Within r²SCAN, Nd2AuP2O (C2/m) is found to have a principal EFG component Vzz at the Au site of 55.7 ×10²¹ V/m², an electric field gradient asymmetry η at the gold nucleus of 0.32, an Au quadrupolar coupling constant CQ (absolute value) of 736 MHz and a position of the highest-frequency peak in the gold NQR spectrum of 374 MHz.

Within r²SCAN, MnPF (P1̄) is found to have a paramagnetic Curie–Weiss temperature of -53 K.

Zn₅In₂S₈ (I4̄m2) was studied in r²SCAN, where its polaron-renormalized hole effective mass equals 1.4 m₀.

YbFe4Ge2 (P42/mnm) was studied in r²SCAN, where its C*ab equals 6.

La₂NiIr₄Ga₃ (P4̄m2) was studied in r2SCAN+SOC, where its μ_orb of Ni (spins ∥ c) equals 0.047 Bohr magnetons and its orbital magnetic moment of nickel with spins along the a axis equals 0.062 Bohr magnetons.

Within r2SCAN+SOC, NiPt6Au (P4/mmm) is found to have a μ_orb of Ni (spins ∥ c) of 0.032 Bohr magnetons and an orbital magnetic moment of nickel with spins along the a axis of 0.025 Bohr magnetons.

Within r2SCAN+rVV10, RbHgI (P4/nmm) is found to have a Hg quadrupolar coupling constant CQ (absolute value) of 13.8 MHz and a position of the highest-frequency peak in the mercury NQR spectrum of 6.88 MHz.

Within r2SCAN with HSE06 band edges, a W antisite on the Bi site in Bi₂WO₆ (Pca2₁) (4a (0.02, 0.58, 0.49), allowed μi giving the lowest defect ΔHf) (remark: further charges may be stable) is found to have an energy of defect formation with the Fermi level at the gap centre of -0.88 eV.

Within r2SCAN+rVV10, tetragonal ZnGeP₂(101) with a tetragonal CuAlS₂(101) overlayer, lattice match 2 (remark: this method missed its lab check) is found to have a valence band offset (CuAlS₂ relative to ZnGeP₂) of -0.33 eV and a conduction band offset (CuAlS₂ relative to ZnGeP₂) of 0.51 eV.

Co₃Ru (P6̄m2) was studied in r²SCAN, where its rms vibrational amplitude of cobalt in the c direction at 298 K equals 0.067 angstrom, its rms displacement of Co perpendicular to c at 298 K equals 0.073 angstrom, its rms vibrational amplitude of ruthenium in the c direction at 298 K equals 0.072 angstrom and its rms displacement of Ru perpendicular to c at 298 K equals 0.048 angstrom.

Recoil-free γ-ray resonance absorption by gold-197 in La₆AuTe₅ (C2/m) was studied in r2SCAN+rVV10, where its Au quadrupole splitting equals -0.83 mm/s, its principal EFG component Vzz at the Au site equals -7.86 ×10²¹ V/m² and its electric field gradient asymmetry η at the gold nucleus equals 0.07.

A substitutional I dopant in trigonal Te was studied in HSE (remark: further charges may be stable), where its (+/0) CTL above the VBM equals 0.60 eV and its (+/0) CTL below the CBM equals 0.00 eV.

A Cd interstitial in MgCdTe₂ (Cm) was studied in r2SCAN+rVV10 with HSE06 band edges (remark: further charges may be stable), where its ZPL (h⁺ capture at q = 0) equals 1.56 eV, its Franck-Condon shift dFC for capture of a hole by a center of charge 0 equals 0.25 eV, its average phonon energy ⟨ħω⟩ for hole trapping at a defect of charge 0 equals 20 meV, its peak photon energy emitted if hole capture by the 0 charge state is radiative equals 1.31 eV and its full width at half maximum of the emission band at room temperature for hole capture at charge 0 equals 0.27 eV.

Se vacancy in AgScSe2 (P-3m1) was studied in DD-RSH-CAM (remark: further charges may be stable), where its (2+/0) CTL above the VBM equals 0.73 eV and its (2+/0) CTL below the CBM equals 0.99 eV.

Recoil-free γ-ray resonance absorption by gold-197 in La₅AuIn₂ (Pbam) was studied in r²SCAN, where its Au quadrupole splitting equals -1.25 mm/s, its principal EFG component Vzz at the Au site equals -10.9 ×10²¹ V/m² and its electric field gradient asymmetry η at the gold nucleus equals 0.74.

The 189Os Mössbauer spectrum of SrMgOsO6 (P312) was studied in r²SCAN, where its osmium nuclear quadrupole coupling e²Qq equals -0.54 mm/s, its principal EFG component Vzz at the Os site equals -0.76 ×10²¹ V/m² and its electric field gradient asymmetry η at the osmium nucleus equals 0.00.